Simulation summary

At the hybrid DFT (HSE06) level, BaOsN<sub>3</sub> in Pmc2<sub>1</sub>, No. 26 (remark: doubtful: it includes the strain energy of another functional's geometry) shows an energy of formation of -0.11 eV/atom.
At the DFT-PBEsol level, CoNi3PbGe in P3m1 shows an energy of formation of 0.03 eV/atom.
At the MS-B86bl level, IrPt in R-3m, No. 166 shows an energy of formation of 0.08 eV/atom.
According to r2SCAN+D3(BJ)-ATM, carbon dioxide (CO<sub>2</sub>) in P4<sub>2</sub>/mnm, No. 136 (started as P42/mnm) has an energy of formation of -1.40 eV/atom.